Simulation summary

When the Ni7Zn3(100) surface (C2/m) (12.4 Å thin film) is calculated with DFT (PBEsol), the DOS within ~0.2 eV of EF is 1.101 states/eV per atom, the electron spin polarization in an energy window around EF is -39.72 % and the maximum atom-resolved spin moment is 0.443 μ_B.

When the (001) surface of CsRb4Br5 (I4/mmm) (17.3 Å film) is calculated with DFT (PBEsol), the VBM depth below vacuum is 5.83 eV.

We ran r²SCAN+SOC on the IrAuSn4(101) surface (P4/mmm) (3.8 Å thin film) and found that its WF is 4.34 eV.

We ran DFT (r2SCAN) on neutral antisite Pd on the Al sublattice (Pd(Al)) in RhPdNiAl (F-43m) (32-atom cell, chemical potentials of the pure elements) and found that its formation energy is 2.47 eV.

We ran hybrid DFT (HSE06) on SrPb2Se3 (Immm) and found that its crystal density is 6.833 g/cm³, its average nearest-neighbor distance ⟨dNN⟩ is 3.098 Å and its avg. distance from Se to its 6 NNs is 3.105 Å.

When the SrV3O8(110) surface (C2/m) (9.3 Å thin film) is calculated with DFT (r2SCAN), the net spin moment is 0.08 μB/atom.

We ran DFT (PBEsol) on Zr2Pd2Au (Cmcm) and found that its ΔHf is -0.70 eV atom⁻¹.

We ran MS-PBEl on S substituting for Se (5-fold site) in La4MnOSe6 (P63mc) (1 in 12) and found that its net spin magnetic moment per cell is 10 μ_B and its maximum atom-resolved spin moment is 4.349 μ_B.